Q: What does r2SCAN meta-GGA give for Y2AuS (yttrium gold sulfide) (space group Cmcm, orthorhombic)?
A: The unscreened plasma energy of free electrons is 3.55 eV, the least unscreened plasma energy over polarisations is 1.92 eV, the lowest plasmon is 14.27 eV, the plasmonic quality −ε1/ε2 at 633 nm is 0.43, the sunlight absorbed by an opaque piece is 44 % and the daylight through a 10 nm film is 49 %.

Task: estimate the r2SCAN meta-GGA result for La2IrB10 (lanthanum iridium boride) (space group Pbam, orthorhombic).
Answer: unscreened plasma energy of free electrons 3.18 eV, least unscreened plasma energy over polarisations 2.79 eV, lowest plasmon 16.99 eV, sunlight absorbed by an opaque piece 60 %, daylight through a 10 nm film 39 % and width of hyperbolic range 0.00 eV

Task: estimate the r2SCAN meta-GGA result for Hf7B6C3 (space group Cmmm, orthorhombic).
Answer: unscreened plasma energy of free electrons 3.18 eV, least unscreened plasma energy over polarisations 1.44 eV, lowest plasmon 21.58 eV, sunlight absorbed by an opaque piece 50 %, daylight through a 10 nm film 24 % and width of hyperbolic range 0.15 eV

Q: What does r2SCAN meta-GGA give for the Mg-Au-Bi compound Mg4AuBi (space group P4/mmm, tetragonal)?
A: The unscreened plasma energy of free electrons is 4.70 eV, the least unscreened plasma energy over polarisations is 4.65 eV, the lowest plasmon is 10.88 eV, the sunlight absorbed by an opaque piece is 47 %, the daylight through a 10 nm film is 34 % and the width of hyperbolic range is 0.00 eV.

Task: estimate the r2SCAN meta-GGA result for Sc3PdAl3Si2 (scandium palladium aluminum silicide) (space group P-62m, hexagonal).
Answer: unscreened plasma energy of free electrons 3.16 eV, least unscreened plasma energy over polarisations 2.59 eV, lowest plasmon 15.84 eV, sunlight absorbed by an opaque piece 48 %, daylight through a 10 nm film 20 % and width of hyperbolic range 0.00 eV

Q: What does r2SCAN meta-GGA give for Nb6VRu5 (space group Cmmm)?
A: The unscreened plasma energy of free electrons is 3.74 eV, the least unscreened plasma energy over polarisations is 3.08 eV, the lowest plasmon is 10.71 eV, the sunlight absorbed by an opaque piece is 37 %, the daylight through a 10 nm film is 12 % and the width of hyperbolic range is 0.00 eV.

Q: What does r2SCAN meta-GGA give for Y6Cu5Zn (space group Cmmm)?
A: The unscreened plasma energy of free electrons is 4.34 eV, the least unscreened plasma energy over polarisations is 4.21 eV, the lowest plasmon is 12.12 eV, the plasmonic quality −ε1/ε2 at 633 nm is 0.34, the sunlight absorbed by an opaque piece is 40 % and the daylight through a 10 nm film is 47 %.

Task: estimate the r2SCAN meta-GGA result for the Mg-Pd-Ga compound Mg3Pd2Ga (space group P4/mmm, tetragonal).
Answer: unscreened plasma energy of free electrons 7.06 eV, least unscreened plasma energy over polarisations 6.58 eV, lowest plasmon 9.69 eV, plasmonic quality −ε1/ε2 at 633 nm 0.90, sunlight absorbed by an opaque piece 21 % and daylight through a 10 nm film 27 %

Task: estimate the r2SCAN meta-GGA result for the Sc-Al compound ScAl2 (space group P63/mmc, hexagonal).
Answer: unscreened plasma energy of free electrons 4.06 eV, least unscreened plasma energy over polarisations 3.95 eV, lowest plasmon 15.09 eV, plasmonic quality −ε1/ε2 at 633 nm 0.02, sunlight absorbed by an opaque piece 40 % and daylight through a 10 nm film 18 %

Task: estimate the r2SCAN+rVV10 result for SnBi2Te (tin bismuth telluride) (space group P4/nmm, tetragonal).
Answer: unscreened plasma energy of free electrons 3.62 eV, least unscreened plasma energy over polarisations 0.31 eV, lowest plasmon 14.43 eV, plasmonic quality −ε1/ε2 at 633 nm 1.1, sunlight absorbed by an opaque piece 21 % and daylight through a 10 nm film 16 %

Q: What does r2SCAN meta-GGA give for the Y-Ru-In compound Y5Ru4In (space group P4/mmm, tetragonal)?
A: The unscreened plasma energy of free electrons is 5.43 eV, the least unscreened plasma energy over polarisations is 4.54 eV, the lowest plasmon is 11.65 eV, the plasmonic quality −ε1/ε2 at 633 nm is 0.14, the sunlight absorbed by an opaque piece is 43 % and the daylight through a 10 nm film is 36 %.

Task: estimate the r2SCAN meta-GGA result for Rh2NiAl (space group P4/mmm).
Answer: unscreened plasma energy of free electrons 2.95 eV, least unscreened plasma energy over polarisations 2.44 eV, lowest plasmon 19.33 eV, plasmonic quality −ε1/ε2 at 633 nm 0.17, sunlight absorbed by an opaque piece 37 % and daylight through a 10 nm film 18 %